Calculated properties

Compound & Space group & Case & Functional & Remark & Result \\
\hline
monoclinic Sc$_{4}$SiTe$_{3}$ & P2/c & Sc$_{\mathrm{Te}}$ (q = 0) defect (site 2 of 3), 32-atom cell, from the pure elements & MS-B86bl & doubtful: it includes the strain energy of another functional's geometry & formation enthalpy 4.54 eV \\
rhombohedral Ta$_{2}$Cr$_{2}$O$_{11}$ & R$\bar{3}$m & 2D sheet, 2 layers & rVV10 & - & electron effective mass m* 0.81 m_0 \\
monoclinic In$_{6}$NPAs$_{4}$ & Pm & V$_{\mathrm{As}}$ (q = 0) defect (site 2 of 4), 24-atom cell, from the pure elements & PBEsol & - & formation enthalpy 1.90 eV \\
cubic NbCo$_{2}$Cu & Fm$\bar{3}$m & - & PET-OMat-S (machine-learned potential) & - & mean atomic volume 12.6 Å3/atom \\